Calculated properties

| compound | symmetry | method | density of states N(E) averaged over approximately EF ± 0.2 eV [states/eV per atom] |
|---|---|---|---|
| InB₃P₄ | P4̄m2 | PBEsol+D3 | 0.076 |